DFT results

Ag2In2GeSe6 (Cc) was studied in HSE06 hybrid DFT, where its calculated minimum direct band gap equals 1.36 eV and its calculated band gap including spin-orbit coupling equals 1.34 eV. When it is measured, the optical gap is 1.59 eV (single crystal, 200 K).